Simulation summary

| Formula | System | Functional | Remark | Result |
|---|---|---|---|---|
| dissociation of CNH* into CN* and H* on Si-terminated hexagonal MoSi2(10-11) | - | harmonic transition-state theory on rev-vdW-DF2 | this method missed its lab check on barriers; the surface itself rearranges | log10 of the backward rate constant in s⁻¹ (300 °C, per site at unit coverages) 2.5 |
| gaseous MoF5(NCO) | name: pentafluoro(isocyanato)molybdenum | ωB97M-V without VV10//ωB97X-D3(BJ) | not checked against measurements | mean static electronic polarizability 11.5 Å³ |